Computed values

N on O's site with added H near the interface of amorphous HfO2 on amorphous InGa3Zn2O8, 0.6 Å into the amorphous InGa3Zn2O8 from interface 1 by HSE (remark: one site in one model; the glass itself may hold the carrier; the passivant doesn't stay bonded at the defect; includes a wider rearrangement of the stack; this method missed its lab check) → +5/+4 CTL referenced to the VBM of amorphous InGa3Zn2O8 2.32 eV, +5/0 CTL referenced to the VBM of amorphous InGa3Zn2O8 2.40 eV, +4/0 CTL referenced to the VBM of amorphous InGa3Zn2O8 2.41 eV
Al-site Zn near the a-Al2O3/a-InGa3Zn2O8 interface, interface 2, depth 2.0 Å into a-Al2O3, 4 oxygen neighbors by r²SCAN (remark: one site in one model; a metastable level in HSE06; the same calculation in HSE06 missed its lab check) → 0/-1 CTL referenced to the VBM of amorphous InGa3Zn2O8 0.72 eV